Computed values

According to DFT (PBEsol), the solute Cu on the (111) surface of Rh (Fm-3m) (unreconstructed, with the B step (close-packed, with a triangular microfacet), on the vicinal (332) surface with terraces 12.3 Å wide, one Cu per 8.0 Å of step, relative to Cu in place of a top-layer Rh atom in the terrace's middle) (remark: not checked against measurements) has a site energy for substitution of a step-edge Rh atom of -0.26 eV, a site energy for substitution of a top-layer Rh atom at the foot of the step of 0.34 eV, an E_site (solute adatom attached to the step, μ_Rh = E_bulk per atom) of -0.05 eV and an E_site (solute adatom on the terrace, μ_Rh = E_bulk per atom) of 0.67 eV.
At the HSE06 on r²SCAN geometries (VASP) level, O on P's site at the coherent twin boundary on (111) in GaP (F-43m) (a rotation twin, charge +1, relative to its site in the bulk on the polar fault's lower-energy side) (remark: not checked against measurements; uncertain by about 0.005 eV from the potential step across the fault) shows an E_seg (hexagonal stacking, 1.2 Å from the fault midplane toward the cation face) of -0.041 eV and a relative energy of the site in a cubic-stacked layer 2.0 Å from the fault centre towards the anion-terminated face of 0.023 eV.
According to PBEsol on rescaled r²SCAN geometries (VASP), Zn on Cd's site at the I2 stacking fault on (0001) in CdSe (P63mc) (charge 0, relative to its site in the bulk) (remark: not checked against measurements) has a relative energy of the site with local cubic stacking 0.4 Å from the fault midplane on the cation-face side of -0.005 eV and a relative energy of the site in a cubic-stacked layer 3.1 Å from the fault centre towards the anion-terminated face of -0.008 eV.
At the HSE06 on r²SCAN geometries (VASP) level, Fe on In's site at the coherent twin boundary on (111) in InP (F-43m) (a rotation twin, charge 0, relative to its site in the bulk) (remark: not checked against measurements) shows a site energy at 1.3 Å from the fault center toward the anion face (hexagonal stacking) of -0.006 eV and a relative energy of the site with local cubic stacking 2.1 Å from the fault midplane on the cation-face side of 0.000 eV.